Compound  Space group  Theory  Remark  Result
Sm3GaO6  Cmc21  HSE06 hybrid DFT  4f moments left out  magnetic moment 0.00 Bohr magnetons per atom
Mg2Si5N8  Cc  r2SCAN meta-GGA  -  DOS effective mass of electrons mde 0.43 m_e; valence-band DOS effective mass 5.09 m_e; minimum energy separation to the next conduction band for states near the CBM 1.06 eV; electron effective mass in the lightest direction 0.43 m_e; maximum directional electron effective mass 0.48 m_e; abs(Ec↑ − Ec↓) 0.00 eV
Ag2CdSnSe2S2  C2  the study of doping limits (r2SCAN+rVV10, against HSE06's band edges)  -  n-type doping limit below the conduction band minimum 0.05 eV; p-type doping limit above the VBM 0.36 eV
ZrSnTe4  Cmc21  rev-vdW-DF2  -  average volume per atom 31.6 A^3/atom